Calculated properties

crystal & space group & system & method & remark & result \\
\hline
PtSe$_{4}$Ta & #10 & on the lattice of VPtSe4 & vdW-DF-cx & - & density of electronic states g(E) within roughly 0.2 eV on either side of the Fermi level 0.574 states/eV per atom \\
4H-Ag & P63/mmc & - & PET-OMat-S (machine-learned potential) & without LO-TO splitting & top zone-centre optical mode 158 cm⁻¹ \\
ZnPbO2 & - & sheet & DFT-LDA & - & frequency of the lowest Γ-point optical mode (negative values denote imaginary frequencies) 138.1 cm⁻¹ \\
LiFeC2O6 & R32 & - & DFT-LDA & - & magnetization M 0.48 μB/atom \\